AlPd2Hf2Sb (No. 122), nitrogen incorporated on the antimony sublattice (N_Sb), in the growth environment that most promotes this defect by r²SCAN with HSE06 band edges (remark: further charges may be stable) → formation energy with Fermi level at valence band top (charge -1) 6.05 eV, formation energy with Fermi level at valence band top (charge -2) 6.81 eV
Ba2InNbO6 (Fm-3m), Ti on Nb's site by r²SCAN with HSE06 band edges (remark: further charges may be stable) → emission width at 300 K (electron capture at charge 0) 0.59 eV
GaMg2PN4 (No. 31), nitrogen monovacancy (V_N), site multiplicity 4, Wyckoff letter b, coordinates 0.22, 0.81, 0.09 by r²SCAN with HSE06 band edges (remark: further charges may be stable) → transition level above valence band (+3/+2) 0.45 eV, transition level below conduction band (+3/+2) 3.60 eV, transition level above valence band (+2/+1) 0.60 eV, transition level below conduction band (+2/+1) 3.45 eV, transition level above valence band (+1/0) 2.33 eV, transition level below conduction band (+1/0) 1.72 eV
ordered Hf0.5Zr0.5O2 (No. 7), complex of strontium incorporated on the hafnium sublattice and tantalum incorporated on the hafnium sublattice (Sr_Hf–Ta_Hf), compositionally ordered alloy by DFT-r2SCAN (remark: the host may rearrange around Sr_Hf–Ta_Hf(+1)) → metastable transition level above valence band (+1/0) 0.26 eV